Calculated properties

PBE0-D3(BJ)//ωB97X-D3(BJ) predicts that the process e⁻ + GeCl(NH2) → GeCl⁻ + NH2 (DEA, gas phase) (remark: not checked against measurements) has a thermochemical threshold at 0 K of 2.35 eV. ωB97M-V//ωB97X-D3(BJ) predicts that the gas-phase EI fragmentation pathway SiFBr2I + e⁻ → SiBr2I + F⁺ + 2e⁻ (remark: not checked against measurements) has a thermochemical threshold at 0 K of 23.77 eV. r²SCAN-D4//ωB97X-D3(BJ) gives the gas-phase EI fragmentation pathway V(O)H2 + e⁻ → V(O)H + H⁺ + 2e⁻ (remark: not checked against measurements) a thermochemical threshold at 0 K of 16.19 eV. ωB97M-V//ωB97X-D3(BJ) gives the gas-phase dissociative ionization e⁻ + InMe(SH) → InMe + SH⁺ + 2 e⁻ (remark: not checked against measurements) a thermochemical threshold at 0 K of 12.22 eV. B2GP-PLYP-D3(BJ)//ωB97X-D3(BJ) gives the gas-phase dissociative electron attachment e⁻ + SnMe2I2 → SnMeI2⁻ + CH3 (remark: not checked against measurements) a thermochemical threshold at 0 K of -0.49 eV. r²SCAN-D4//ωB97X-D3(BJ) predicts that the gas-phase ion-pair formation e⁻ + AlMe2(nBu) → AlMe(nBu)⁺ + CH3⁻ + e⁻ (remark: not checked against measurements) has a thermochemical threshold at 0 K of 9.10 eV. B2GP-PLYP-D3(BJ)//ωB97X-D3(BJ) predicts that the gas-phase ion-pair formation e⁻ + TeHBr → TeBr⁺ + H⁻ + e⁻ (remark: not checked against measurements) has a thermochemical threshold at 0 K of 10.57 eV. B2GP-PLYP-D3(BJ)//ωB97X-D3(BJ) gives the gas-phase dissociative ionization e⁻ + BOBr → BO + Br⁺ + 2 e⁻ (remark: not checked against measurements) a thermochemical threshold at 0 K of 16.01 eV. CCSD(T)//ωB97X-D3(BJ) predicts that the electron-induced dipolar dissociation of gaseous InH3(PH3) into H⁻ and InH2(PH3)⁺ (remark: not checked against measurements) has a thermochemical threshold at 0 K of 8.22 eV. ωB97M-V//ωB97X-D3(BJ) predicts that the gas-phase dissociative ionization e⁻ + EtCOOH → CH3CH2CO2 + H⁺ + 2 e⁻ (parent molecule: propionic acid) has a thermochemical threshold at 0 K of 18.15 eV. PBE0-D3(BJ)//ωB97X-D3(BJ) gives the electron-induced breakup of a free CF3CHFCHF2 molecule into structurally rearranged CHF2CHCF3⁺, a neutral fluorine atom and 2 outgoing electrons (parent molecule: 1,1,1,2,3,3-hexafluoropropane) a thermochemical threshold at 0 K of 13.62 eV. PBE0-D3(BJ)//ωB97X-D3(BJ) predicts that dissociative electron attachment to gas-phase CuO2 yielding O⁻ and CuO (remark: not checked against measurements; the double hybrid and the other functionals disagree; a ground state's spin is unsure) has a thermochemical threshold at 0 K of 1.36 eV.